Y5Ge6 [Cmmm], Ga(Ge) center (9-fold site), doped with 8.33% gallium by mBEEF (remark: doubtful: the cells may differ in a second way, such as a distortion that only some of them made, so their differences needn't come from the stated change) => near-Fermi-level density of states (DOS, window half-width ≈ 0.4 eV) 0.425 states/eV per atom
zirconium monotelluride, V(Te)^0 center in a sheet, 36-site supercell, μ_Zr at the Zr-rich limit by DFT-r2SCAN => energy of formation 0.93 eV
Y2CN2O2 [P63/mmc], Si(C) center, site fraction 1/6 by SevenNet-l3i5 (machine-learned potential) => substitution energy E_sub 2.07 eV
(10-10) Pd3AgCu2 surface [P-3m1], thickness t = 9.4 Å by DFT-PBEsol => calculated bandgap 0.00 eV